According to DFT-PBEsol, Bi replacing Ir in LaIrSiN in P4/nmm, #129 (1/8 substitution) has a mean density of states in a window of roughly ±0.4 eV centred on E_F of 0.360 states/eV per atom.
At the PET-OMat-S (machine-learned potential) level, Se replacing Ru in B20 ruthenium monosilicide (1/16 substitution) shows a substitutional energy of 3.29 eV.
According to HSE12s, Cl replacing I (site 2 of 4) in CdI₃ in C2, #5 (1/36 substitution) has a computed widest gap in the density of states around E_F of 2.417 eV and a computed E_gap (HOMO-LUMO) of 2.417 eV.
At the rMS-RPBEl level, a neutral missing Si atom (site 3 of 3) in ordered TiSi₀.₇₅Ge₀.₂₅ in P2/m, #10 (32 atoms/cell) shows a mean density of states in a window of roughly ±0.4 eV centred on E_F of 0.622 states/eV per atom.